Calculated properties

Crystal & System & Theory & Remark & Result \\
\hline
stepped Si(001)-2x1:Cl surface, SB steps, rebonded edge structure & reaction H2(g) + Cl* → H* + HCl(g) (exchange with a surface group; the two bonds swap partners) at a surface Si atom that is rebonded to a step, 4.73 nm² cell & transition-state theory on ωB97M-V//r²SCAN+rVV10 with a CCSD(T) cluster correction & not checked against measurements & base-10 logarithm of the per-site rate (s⁻¹, per free site) of barrier crossing from the gas at 1 Torr and 400 °C -11.4; base-10 logarithm of the per-site rate (s⁻¹, per free site) of barrier crossing from the gas at 1 Torr and 600 °C -7.7; base-10 logarithm of the per-site rate (s⁻¹, per free site) of barrier crossing from the gas at 1 Torr and 800 °C -5.5; base-10 logarithm of the per-site rate (s⁻¹, per free site) of barrier crossing from the gas at 1 Torr and 1000 °C -3.9 \\
α-cristobalite SiO$_2$(101) surface with a single-silanol density of 4.9 nm⁻² & reaction O-H* + Si2Cl6 → O-Si(SiCl3)Cl2* + HCl (first ligand exchange; SiCl3 = trichlorosilyl), 1.63 nm² cell & transition-state theory on ωB97M-V//r²SCAN+rVV10 with a CCSD(T) cluster correction & r2SCAN+rVV10 missed its lab check on barriers & base-10 logarithm of the per-site rate (s⁻¹, per free site) of barrier crossing from the gas at 1 Torr and 100 °C -3.9; base-10 logarithm of the per-site rate (s⁻¹, per free site) of barrier crossing from the gas at 1 Torr and 200 °C -3.2; base-10 logarithm of the per-site rate (s⁻¹, per free site) of barrier crossing from the gas at 1 Torr and 300 °C -2.8; base-10 logarithm of the per-site rate (s⁻¹, per free site) of barrier crossing from the gas at 1 Torr and 400 °C -2.5; log10 of the rate coefficient in s⁻¹ for crossing the barrier out of the adsorbed state at 100 °C 0.7; log10 of the rate coefficient in s⁻¹ for crossing the barrier out of the adsorbed state at 200 °C 3.0 \\